First-principles data

Mg32OTe31 [No. 215]; r2SCAN+rVV10; theoretical density 3.81 g/cm3; energy relative to competing phases 31 meV/atom; cohesive energy per atom 3.23 eV/atom